We ran transition-state theory on rev-vdW-DF2//r²SCAN+rVV10 on the reaction Hf(NMe2)4 → Hf(NMe2)3* + NMe2* (Hf(NMe2)4 = tetrakis(dimethylamido)hafnium) at a full inhibitor layer of ethanethiol (bound by EtSH → C2H5S* + ½ H2; 6.1 per nm²), less one molecule per cell, on bare Cu(111) slab (1.48 nm² slab cell, gas phase at 10 Pa) (remark: not checked against measurements; from a constrained structure, not a true saddle; with estimated vibrations) and found that its log10 of the rate constant from the adsorbed state in s⁻¹ at 250 °C is -16.8. We ran r²SCAN on NiAl(110) / TaN(0001) (WC type, Ta-terminated) coincidence interface containing interstitial O (Γ = 1/1.51 atoms/nm², 13:20 interface supercell, twisted by 16.1°, TaN lattice strained 1.5% and -0.6%) (remark: this method missed its lab check; an idealized interface, with no sites tried inside the TaN; the host has moments that may be an artifact; the conductor would break within itself first) and found that its solute-induced change in the work of separation per solute atom in the Rice-Wang model, solute on the TaN side after fracture (negative = embrittling) is -2.63 eV and its areal change in work of separation caused by the solute (negative if embrittling), solute on the TaN fracture surface is -0.28 J/m². When an O atom (bonded to 1 In, 1 Ga and 1 Zn; 2.88 Å from the defect) at an O vacancy holding one H (charge +1; as H on metal; the missing O was bonded to 1 In, 1 Ga and 2 Zn; nearest metals Ga at 1.7 Å, Zn at 2.1 Å, In at 2.5 Å, Zn at 2.8 Å and Zn at 3.5 Å) in a-InGaZnO (In:Ga:Zn = 4:2:3) is calculated with LAK on r²SCAN geometries (remark: such values missed their lab check; a learned potential made the glass), the C_Q(¹⁷O) is 5.30 MHz. We ran r²SCAN-D4//ωB97X-D3(BJ) on gaseous TiF4(NH3) (name: amminetetrafluorotitanium) (remark: not checked against measurements) and found that its vertical ionization energy is 11.99 eV, its adiabatic ionization energy (cation is a weakly bound complex of fragments) is 10.17 eV, its EA_v is 0.30 eV, its adiabatic EA is 0.61 eV and its VDE (anion) is 1.40 eV. When the etch step (*N)SiF3 + HF(g) + HF(g) → *NH + HF(g) + SiF4(g) (HF breaking the last Si-N back bond, with a second HF as the proton's relay; once the site has reacted with 2 HF) on β-Si$_3$N$_4$(0001) with surface group densities of 6.0 nm⁻² for OH and 6.0 nm⁻² for NH (1.50 nm² surface cell) is calculated with r²SCAN+rVV10 (remark: one edge is a state of the slab's back; the surface is metastable, as it has a lower form), the slab HOMO energy vs. vacuum before the reaction step is -6.47 eV and the lowest unoccupied level of the slab relative to the vacuum level before reaction is -1.87 eV. We ran r²SCAN ΔSCF on a complex of N on the O site and a Na interstitial in low quartz (SiO$_2$) (charge 0, atom: N with 2 Si at 1.63 Å and 1 Na at 2.32 Å, part of the defect) (remark: such values missed their lab check) and found that its N 1s core-level shift with respect to N_O in the -1 charge state is 1.30 eV, its initial-state contribution to the N 1s core-level shift relative to substitutional N on the O site in charge state -1 is 1.28 eV and its final-state contribution to the N 1s core-level shift relative to N on the O site in charge state -1 is 0.02 eV. When the reaction O-H* + Mo(cht)(CO)3 → O-Mo(CO)3(cht·H)* (Mo(cht)(CO)3 = tricarbonyl(cycloheptatriene)molybdenum) on OH-terminated amorphous TiO$_2$ (4.1 OH nm⁻²) (1.46 nm² supercell) is calculated with rev-vdW-DF2//r²SCAN+rVV10 (remark: not checked against measurements; one patch of a glass that a learned potential made), the reaction energy to the adsorbed products, relative to the separated reactants is -0.77 eV. We ran RPBE-D3//r²SCAN+rVV10 on ZnEt2 adsorbed on bare amorphous InGaZnO4 (coverage 0.86 per nm², reacted: split into ZnC2H5 (on O) and C2H5 (on In), 1 Zn-C bond opened) (remark: not checked against measurements; one small patch, and a learned potential made the glass; other products may be lower) and found that its energy change on reactive adsorption of the gas-phase molecule (negative if exothermic) is -2.44 eV. When a C atom (in CH3AlCl; bonded to 3 H and Al, and to Ir of the surface) of reacted AlMe2Cl (split into CH3AlCl (on Ir and O) and CH3 (on O)) on Ir(111), with a quarter layer of O in fcc hollows (2×2) (coverage 0.98 per nm²) is calculated with r²SCAN ΔSCF on r²SCAN+rVV10 geometries (remark: its lab check passed, but had no case like this; other products may be lower), the binding energy E$_b$ of the carbon 1s level with respect to the Fermi energy after calibration to one experimental line is 283.53 eV. When the reaction Al(CH3)2* → Al(CH3)* + CH3* on Ni(111) is calculated with r²SCAN+rVV10//rev-vdW-DF2 (remark: the same calculation in rev-vdW-DF2 missed its lab check), the activation energy (E$_a$) relative to the adsorbed reactant state is 0.02 eV. We ran r²SCAN+rVV10 on rescaled rev-vdW-DF2 geometries on subsurface interstitial H under the Ru(0001) surface (the most weakly bound atom of an adsorbed layer of 10.5 H atoms/nm² (6 per cell), with the others left on the surface, most stable site 2.15 to 4.3 Å deep) (remark: the same calculation in rev-vdW-DF2 missed its lab check on pure metals; reference state: metastable, as a structure with another adatom moved lies lower) and found that its ΔE relative to on-surface H is 0.94 eV. When an O vacancy near the interface of amorphous HfO2 on amorphous In3GaZn2O8 (5.5 Å into the amorphous HfO2 from interface 1, at a site bonded to 4 Hf) is calculated with TASK (remark: one site in one model; shallow levels aren't counted; a nearby site is lower; a lower state of another sort isn't counted; a lower structure may be missing), the charge state stable throughout the band gap of amorphous In$_3$GaZn$_2$O$_8$ is 2 e. When MoOCl4 adsorbed on 4H-SiC(0001), with one OH on each top Si atom (0.98 nm² cell) is calculated with rev-vdW-DF2//r²SCAN+rVV10 (remark: not checked against measurements; an electron probably moves on adsorption; on the hexagonally stacked one of this polytype's two terraces), the E$_{ads}$ of the molecule (negative = bound) is -0.48 eV. When O vacancy in amorphous Ga–Zn–O with a cation ratio Ga:Zn of 1:2 (model 6 (156 atoms/cell), Fermi level at E$_C$, reservoir ½O$_2$) is calculated with HSE06 (remark: a learned potential made the glass; not checked against measurements), the combined formation (lowest) and long-range migration energy, E$_f$ + E$_b$, in the +2 charge state is 4.73 eV. When the band of the Si-O stretch of O bonded to two Hf and Si (mixed with the skeletal bend at Si bonded to three C and O; one mode per cell) at the reacting site after the step SiMe3(NMe2) → SiMe3* + NMe2* on bare monoclinic HfO2(-111) (1.3 nm² cell) is calculated with r²SCAN+rVV10 (remark: the product may have lower forms), the mean length of the bonds involved in the stretch is 1.659 Å, the longitudinal interatomic force constant (Cartesian IFC) of the bond is 20.9 eV/Å² and the weight of the assigned motion in the band is 52 %. When gaseous OAc (name: the neutral radical of the acetato ligand) is calculated with ωB97X-D3(BJ), the zero-point vibrational energy is 1.289 eV, the lowest harmonic wavenumber ν̃_min is 28 cm-1 and the harmonic wavenumber of the highest-frequency mode is 3184 cm-1. When CH$_3$CH adsorbed on the Si-terminated NiSi$_2$(111) surface is calculated with rev-vdW-DF2, the Bader charge on the adsorbate (net) is -0.82 e, the work function shift on adsorption at 1 adsorbate per 1.15 nm² is -0.20 eV and the highest harmonic vibrational frequency of the adsorbate is 2982 cm-1. When an isolated pair of neutral Co and Ru atoms (lowest electronic state found, spin-unrestricted) is calculated with scalar-relativistic ωB97M-V (remark: unlike r2SCAN's), the net unpaired electron count at an internuclear distance of 0.6 Å is 1, the net unpaired electron count at an internuclear distance of 0.9 Å is 1 and the net unpaired electron count at an internuclear distance of 1.5 Å is 1. We ran HSE06 on interstitial Mo in cubic Y2O3 (space group Ia-3) (remark: a lower state may be missing; less sure for a partly filled d or f shell; the host's gap may be too narrow; this method missed its lab check) and found that its (+2/+1) thermodynamic transition level above the valence band edge is 3.24 eV, its (+2/+1) thermodynamic transition level below the conduction band edge is 2.42 eV, its (+1/0) thermodynamic transition level above the valence band edge is 4.26 eV and its (+1/0) thermodynamic transition level below the conduction band edge is 1.39 eV. We ran ωB97M-V//ωB97X-D3(BJ) on the gas-phase dissociation 4-NCC6H4NH2⁺ → C7H5N2 (SMILES N#Cc1ccc([NH])cc1) + H⁺ (parent molecule: 4-aminobenzonitrile) (remark: not checked against measurements) and found that its energy change on dissociation at 0 K is 9.32 eV. We ran transition-state theory on rev-vdW-DF2//r²SCAN+rVV10 on the reaction Hf(NMe2)4 → Hf(NMe2)3* + NMe2* (Hf(NMe2)4 = tetrakis(dimethylamido)hafnium) on hydroxylated monoclinic ZrO$_2$($\bar{1}$11) facet bearing 4.5 bridging OH groups per square nanometer (1.33 nm² slab cell, gas phase at 10 Pa) (remark: this method missed its lab check on sticking probabilities; includes a rearrangement of the surface; with estimated vibrations) and found that its log10 of the rate constant from the adsorbed state in s⁻¹ at 250 °C is 2.0. We ran PBE0-D3(BJ)/SMD//B3LYP-D4 on the reaction of H$_3$PO$_4$ with Ga(OH)$_2$(H$_2$O)–AsH$_2$ (model compound for GaAs) that cleaves the Ga–As linkage in aqueous solution (3 additional explicit water molecules, 1 M etchant, pathway in which the metal first binds the incoming group) (remark: this method missed its lab check; the change with temperature is unreliable; the metal has fewer neighbors than in many solids, so may react far more easily than its film; the metal may hold too few waters; ωB97M-V's barriers on metals are below measured ones) and found that its lg(k/s⁻¹) per bond from Eyring theory at 80 °C and c(etchant) = 1 mol/L is 3.7 and its lg(k/s⁻¹) per bond from Eyring theory at 160 °C and c(etchant) = 1 mol/L is 5.4. We ran r²SCAN-D4//ωB97X-D3(BJ) on the gas-phase dissociative ionization e⁻ + WCl5(NEtMe) → WCl4(NEtMe)⁺ + Cl + 2 e⁻ (remark: not checked against measurements) and found that its reaction threshold energy from thermochemistry at 0 K is 9.96 eV. We ran DD-PBE0 on diffusion of the Al interstitial or interstitialcy along the Σ5 (210)[001] symmetric tilt grain boundary in diamond-cubic Si (q = +1) (remark: not checked against measurements; no finite-size charge correction; not relaxed in its magnetic state) and found that its migration barrier along the easiest direction, referenced to bulk is -0.62 eV.